| compound | space group | theory | remark | formation enthalpy [eV/atom] |
|---|---|---|---|---|
| Pt6CuAgZn | Fmm2 | DFT-LDA | doubtful: it includes the strain energy of another functional's geometry | -0.1 |
| Cs₂AgPbBr₅Cl | #107 | r²SCAN | - | -1.4 |
| SrNi₄Cu₈ | #139 | optB88-vdW | doubtful: it includes the strain energy of another functional's geometry | 0.0 |
| TaNb₃W₄ | #107 | MS0 | - | -0.1 |
| Mg₂Pd₂In₃ | #12 | SevenNet-l3i5 (machine-learned potential) | - | -0.4 |
| K₅LiSb₂ | #166 | SG4 | doubtful: it includes the strain energy of another functional's geometry | -0.4 |
| Sc₄OsCl₄ | #15 | r²SCAN | - | -1.7 |
| HfSn₂S₆ | #12 | DFT-LDA | - | -0.9 |
| Ba₃Bi₂S₈ | #164 | HSE | - | -1.0 |
| Co₆HfZrTiSi₆ | #42 | r²SCAN+rVV10 | - | -0.7 |
| CaBi₂O₄ | #12 | SevenNet-l3i5 (machine-learned potential) | - | -1.7 |
| SrNiAl2 | Cmcm | PET-OMat-S (machine-learned potential) | - | -0.4 |